Computed values

KTlIn2Te4 (space group I422)
functional: r2SCAN+SOC
magnitude of the valence-band spin splitting: 0.00 meV
conduction-band spin splitting Δ$_c$: 110 meV